Task: estimate the r2SCAN with semicore states result for an O atom (bonded to 1 In and 2 Ga at 1.81 to 2.21 Å) in low-density amorphous InGaZnO4 (4.75 g/cm³) (defect-free, quenched sample 1) (remark: such values missed their lab check; a learned potential made the glass).
Answer: C_Q(¹⁷O) 5.10 MHz

Q: What does r2SCAN meta-GGA give for an O atom (bonded to 1 In and 2 Ga; to 1 In, 2 Ga and 1 Zn without the defect; 2.48 Å from the defect) at an O vacancy (charge 0; the missing O was bonded to 2 In and 1 Ga; nearest metals In at 2.2 Å, In at 2.3 Å, Ga at 2.9 Å, In at 3.0 Å and Zn at 3.4 Å) in amorphous In-Ga-Zn oxide (In:Ga:Zn = 2:3:1) (remark: such values missed their lab check; a learned potential made the glass; it may ionize in a larger cell)?
A: The C_Q(¹⁷O) is 3.22 MHz and the electric field gradient asymmetry parameter is 0.46.

Task: estimate the r2SCAN meta-GGA result for an O atom (bonded to 1 In and 2 Ga at 1.83 to 2.17 Å) in amorphous In-Ga oxide (In:Ga = 1:2) (defect-free, quenched sample 2) (remark: such values missed their lab check; a learned potential made the glass).
Answer: C_Q(¹⁷O) 4.93 MHz and electric field gradient asymmetry parameter 0.59

Task: estimate the r2SCAN meta-GGA result for an O atom (bonded to 2 In and 1 Ga at 1.84 to 2.13 Å) in amorphous indium gallium zinc oxide with an atomic ratio of In:Ga:Zn = 1:2:1 (defect-free, quenched sample 3) (remark: such values missed their lab check; a learned potential made the glass; the sign means little, as η is near 1).
Answer: C_Q(¹⁷O) 4.77 MHz and electric field gradient asymmetry parameter 0.92

Task: estimate the LAK on r2SCAN geometries result for an O atom (bonded to 1 In and 3 Zn at 1.91 to 2.24 Å) in amorphous InZnO_x (In/Zn = 1/3) (defect-free, quenched sample 3) (remark: such values missed their lab check; a learned potential made the glass).
Answer: C_Q(¹⁷O) 2.04 MHz